Crystal, System, Theory, Remark, Result
a free-standing (101) film of 8 cation layers cut from polar orthorhombic (Pca21) ZrO2, "polar axis c, with 1 × (O added as a peroxide) on each face per 37 Å² cell", r2SCAN+rVV10, not checked against measurements; includes the effect of the field from its faces' net charge; it may have no barrier to the lower form; only metastable, "surface excess energy per unit area relative to the parent crystal and gaseous O2 at 0 K, averaged over both sides 2.117 J m-2; excess energy over the bulk monoclinic (P21/c) polymorph and free O2 molecules at 0 K 647.1 meV per cation; energy relative to the most stable structure found for this film 78 meV per cation"
"freestanding (111)-oriented HfO2 thin film 2 cation layers thick, cut from the ferroelectric orthorhombic Pca2_1 phase", "polar c axis, 1×2 supercell, 1 O²⁻ added to the positive surface and as many removed from the negative surface per 90 Å² cell, surfaces labeled by the as-cut polarization", PBEsol on r2SCAN+rVV10 geometries, "not checked against measurements; the film left that phase as it relaxed, and what it became depends on the search", "surface excess energy per unit area relative to the parent crystal, averaged over both sides 1.128 J m-2; energy with respect to the bulk monoclinic (P21/c) phase 850.8 meV per cation; total-energy difference from the pristine slab per charge pair introduced at the surfaces (negative = stabilizing) -1.743 eV; vacuum level offset ΔE_vac (positive polar face minus negative polar face) 0.03 eV"
"freestanding (001)-oriented Hf0.5Zr0.5O2 thin film 6 cation layers thick, cut from the ferroelectric orthorhombic Pca2_1 phase", "polar axis along c, alternating Hf/Zr layers, uptake of 3 H2O per 26 Å² on each face, face polarity labels taken from the as-cut slab", LDA on r2SCAN+rVV10 geometries, "not checked against measurements; the film left that phase as it relaxed, and what it became depends on the search", "surface excess energy per unit area relative to the parent crystal and gaseous H2O at 0 K, averaged over both sides -1.124 J m-2; excess energy over the bulk monoclinic (P21/c) polymorph and free H2O molecules at 0 K -265.3 meV per cation"
free-standing wurtzite (P6_3mc) ZnO(0001) slab with 6 cation layers, "2×2 in-plane cell, positive termination decorated with F⁻ and negative termination with H⁺, 1 of each per 36 Å²", PBEsol on r2SCAN+rVV10 geometries, "not checked against measurements; unsure, as the film's gap is nearly or fully closed in r2SCAN+rVV10; includes the effect of the field from its faces' net charge", "surface excess energy per unit area relative to the parent crystal and gaseous HF at 0 K, averaged over both sides 0.866 J m-2; total energy referenced to the bulk P63mc wurtzite crystal and isolated HF molecules (T = 0 K) 162.9 meV per cation"